First-principles data

Compound  Symmetry  System  Functional  Remark  Result
α-cristobalite SiO2(101) surface with 4.9 single silanol groups per nm²  -  band of the torsion of CH3 bonded to N (mixed with the skeletal bend at N bonded to two C and Si; one mode per cell) at the reacting site after the step Hf-O-H* + SiH(NMe2)3 → Hf-O-SiH(NMe2)2* + HNMe2 (earlier: HfCl4 binds at O-H and loses Cl as HCl, then H2O replaces the grafted group's Cl with OH, releasing HCl (three times)), computational cell 1.6 nm² in area  rev-vdW-DF2  such values missed their lab check in r2SCAN+rVV10; the product may have lower forms  harmonic wavenumber 288 cm-1
amorphous InGaZnO4 with 6.9 OH per nm²  -  band of the rock of CH3 bonded to C (the highest in wavenumber of 3 such; one mode per cell) at the reacting site after the step O-AlMe(OiPr)* + H2O → O-Al(OH)(OiPr)* + CH4 (earlier: AlMe2(OiPr) monomer binds at O-H and loses Me as CH4), 1.2 nm² cell  r2SCAN+rVV10  such values missed their lab check in r2SCAN+rVV10; one small patch, and a learned potential made the glass; the product may have lower forms  harmonic wavenumber 1197 cm-1; harmonic wavenumber with D in place of H 1020 cm-1
bare Mo(110)  -  band of the antisymmetric C-H stretch of CH3 bonded to C (one mode per cell) at the reacting site before the step Et* → CH2=CH2* + H* (earlier: Et is adsorbed alone), 1.1 nm² cell  rev-vdW-DF2  such values missed their lab check in r2SCAN+rVV10  harmonic wavenumber 3026 cm-1
cubic InP  F-43m, #216  pair made of P on the In site and the H interstitial, charge +1, C3v symmetry, local vibrational mode: the 9th highest of 9 found about its light atoms, 2-fold degenerate, in a phonon gap  r2SCAN  its lab check passed, but had no case like this; further local modes may be missing  harmonic wavenumber 188 cm-1